Computed values

## VRuFePt (space group Pmmm), neutral Fe-on-Ru antisite, 32-atom cell
r2SCAN+rVV10 results
remark: doubtful
DOS within ~0.4 eV of E_F: 0.705 states/eV per atom
electron spin polarization in an energy window around E_F: -51.32 %
total magnetic moment per cell: 20.63 Bohr magnetons
maximum local spin moment: 3.113 Bohr magnetons

## VTi2Zr2C5 (space group R-3m)
PBEsol results
DOS within ~0.4 eV of E_F: 0.267 states/eV per atom

## Ga2Pd2SrBa (space group P-3m1), neutral Ba_i center, 24-atom simulation cell
PBEsol results
DOS within ~0.4 eV of E_F: 0.632 states/eV per atom

## AlAg6Mg (space group P4/mmm), neutral V_Ag center (site 1 of 2), 32-atom simulation cell
LDA results
DOS within ~0.4 eV of E_F: 0.298 states/eV per atom

## Nb2TiSnS8, neutral V_S center (site 6 of 8) in a sheet, 36-atom simulation cell
r²SCAN results
DOS within ~0.4 eV of E_F: 0.296 states/eV per atom

## GaIr2Ca2Si (space group P4mm)
HSE12 results
DOS within ~0.4 eV of E_F: 0.312 states/eV per atom

## Sr2Rh5Ge4 (space group Fmmm), neutral Rh vacancy (site 3 of 3), 33-atom cell
r2SCAN+SOC results
DOS within ~0.4 eV of E_F: 0.385 states/eV per atom

## IrFe3Sc2 (space group P6_3/mmc)
PBEsol results
remark: doubtful
DOS within ~0.4 eV of E_F: 0.926 states/eV per atom
maximum local spin moment: 1.387 Bohr magnetons